We ran PBEsol on Sc₂Se₃ (No. 15) (remark: without LO-TO splitting) and found that its highest phonon wavenumber at q = 0 (without LO–TO splitting) is 304 cm⁻¹.